a Lu0.9Ga0.1O1.5 gate dielectric on GaN was studied in DFT (r2SCAN) (remark: a learned potential made the glass), where its density of the dielectric equals 8.901 g/cc and its high-frequency dielectric constant of the insulator equals 3.624.

Within r2SCAN+rVV10, hexagonal WC(10-11)/hexagonal MoS2(0001) (remark: this method failed a lab check: work of separation) is found to have an ideal work of separation (W_sep) of 1.56 J/m2.

Within r2SCAN with HSE06 band edges, a ZrSi2 contact on Si(110), with Ge segregation (remark: this method failed its lab check) is found to have an Ec − EF at the interface of 0.48 eV and an EF − Ev at the interface of 0.64 eV.

a PtGa2 contact on β-Ga2O3(100) was studied in r2SCAN with HSE06 band edges (remark: this method failed its lab check), where its Ec − EF at the interface equals 0.68 eV and its EF − Ev at the interface equals 3.50 eV.

Within DFT (r2SCAN), InTi on amorphous HfO2 (remark: a learned potential made the glass; this method failed a lab check: effective work function on HfO₂) is found to have a gate electrode EWF of 3.721 eV.

Within hybrid DFT (HSE06), Se substituting for Si at the C54-TiSi2(311)/Si(111) interface (at a coverage of 1.3 × 10¹⁴ atoms cm⁻²) (remark: an idealized interface; the same calculation in r2SCAN failed its lab check) is found to have a ΔSBH for electrons (doped − undoped) of -0.02 eV.

Within DFT (r2SCAN), BeIr on amorphous ZrO2 (remark: a learned potential made the glass) is found to have a separated-electrode WF of 4.219 eV and an unrelaxed work of separation of 3.115 J/m2.

Within r2SCAN+rVV10 with HSE06 band edges, a film of Sn(100) on tetragonal zirconia-type ZrO2(001) is found to have an Ec − EF at the interface of 1.26 eV.